First-principles data

Task: estimate the LDA result for W2Mo2S7Se in P3m1, #156 (remark: doubtful: it includes the strain energy of another functional's geometry).
Answer: ΔEf -1.00 eV atom⁻¹

Q: What does rev-vdW-DF2 give for Si6Ge2CSn3 in Cm, #8?
A: The ΔEf is 0.33 eV atom⁻¹.